Simulation summary

compound; system; method; remark; result
dissociation of adsorbed CHC into adsorbed C2 and H on F-precovered Ru(0001) (11.8 F atoms per nm²); 1.02 nm² cell; optB88-vdW//rev-vdW-DF2; "the same calculation in rev-vdW-DF2 missed its lab check on clean surfaces' barriers; the layer rearranges into a higher form than its reference, and a lower one may exist"; "energy barrier for the surface reaction from the adsorbed initial state 1.96 eV; reverse E_a relative to isolated adsorbed products 0.36 eV; TS energy shift, covered minus clean surface, gas-referenced 2.55 eV"
cleavage of HI* to H* + I* on Mo(110) with a preadsorbed O adlayer of areal density 10.7 nm⁻²; 1.12 nm² cell; rev-vdW-DF2; "this method missed its lab check on clean surfaces' barriers; the layer has a lower arrangement that the search missed; the saddle is mainly another motion than the bond's breaking"; energy barrier for the surface reaction from the adsorbed initial state 0.30 eV
dissociation of adsorbed Si₂H₆ into 2 adsorbed SiH₃ on Rh(111) at a Si precoverage of 9.9 nm⁻²; 1.01 nm² cell; rev-vdW-DF2; this method missed its lab check on clean surfaces' barriers; "energy barrier for the surface reaction from the adsorbed initial state 0.51 eV; reverse E_a relative to isolated adsorbed products 1.83 eV; transition-state energy referenced to the vapour-phase reactant 0.14 eV"
reaction Ir(C2H4)2(Cp)* → Ir(C2H4)(Cp)* + C2H4* on Ir(211); -; RPBE//rev-vdW-DF2; "it probably has a faster way to split; the top lies below the separated reactants or products"; "energy barrier for the surface reaction from the adsorbed initial state -0.17 eV; transition-state energy referenced to the vapour-phase reactant -1.07 eV"
the reaction Al(CH3CH(CH2)CH3)2(dmap)* → Al(CH3CH(CH2)CH3)(dmap)* + CH3CH(CH2)CH3* on Al-terminated θ-CuAl2(001); dmap: 1-dimethylamino-2-propoxide; RPBE//rev-vdW-DF2; the reactant is unbound in this method, so this means little; energy barrier for the surface reaction from the adsorbed initial state 0.87 eV
decomposition of CH₂N* to CH₂* + N* on the Mo/N-terminated (001) surface of β-Mo₂N; -; r²SCAN+rVV10//rev-vdW-DF2; the same calculation in rev-vdW-DF2 missed its lab check; energy barrier for the surface reaction from the adsorbed initial state 1.34 eV
SiH₂(CH₃)₂(ads) → SiH₂CH₃(ads) + CH₃(ads) on Co(0001); -; r²SCAN+rVV10//rev-vdW-DF2; "the same calculation in rev-vdW-DF2 missed its lab check; the path may rise further; it probably has a faster way to split; only an estimate, as no saddle converged; further bonds break past the saddle"; "energy barrier for the surface reaction from the adsorbed initial state 0.06 eV; transition-state energy referenced to the vapour-phase reactant -0.30 eV"
loss of one H atom from adsorbed CH₃NH₂ to the Al/Rh-terminated RhAl(110) surface, leaving CH₃NH* and H*; -; r²SCAN+rVV10//rev-vdW-DF2; the same calculation in rev-vdW-DF2 missed its lab check; "energy barrier for the surface reaction from the adsorbed initial state 1.16 eV; transition-state energy referenced to the vapour-phase reactant 0.01 eV"
loss of one I atom from adsorbed AlFI₃ to the Al/Ir-terminated IrAl(110) surface, leaving AlFI₂* and I*; -; rev-vdW-DF2; "this method missed its lab check; a bond is so stretched that an adsorbate may be little more than its pieces; the saddle has no imaginary mode on a rigid slab; the barrier may be too low, as DFT didn't follow the whole path"; energy barrier for the surface reaction from the adsorbed initial state 0.03 eV
loss of one H atom from adsorbed SiHCH₃ to the surface, forming SiCH₃* and H*, on Si-terminated NiSi₂(111); -; RPBE//rev-vdW-DF2; -; energy barrier for the surface reaction from the adsorbed initial state 0.37 eV